Simulation summary

LaVSe4 (I4_1/a)
functional: DFT (r2SCAN)
c13: 44.14 GPa
c33: 71.14 GPa
c44: 15.85 GPa
isotropic Poisson ratio (VRH): 0.383
longitudinal sound velocity v_l (polycrystalline): 3.794 km s⁻¹
polycrystalline transverse sound velocity: 1.650 km s⁻¹

NbNO5 (P4/nmm)
functional: DFT (r2SCAN)
c13: 59.07 GPa
c44: 47.74 GPa
isotropic Poisson ratio (VRH): 0.276
longitudinal sound velocity v_l (polycrystalline): 7.760 km s⁻¹
polycrystalline transverse sound velocity: 4.318 km s⁻¹
θ_D^el: 649.4 K